1. gas-phase reaction NiCl → Ni + Cl: PBE0-D3(BJ) r(Ni-Cl), leaving ligand, reactant geometry 2.056 angstrom, cumulative Wiberg-Mayer bond order of the leaving ligand to the remaining fragment 0.73, compliance-based force constant of the bond that breaks 236 N/m, Bader charge of the leaving ligand in the reactant -0.56 e, bond snapping energy (electronic, unrelaxed fragments) 368 kJ/mol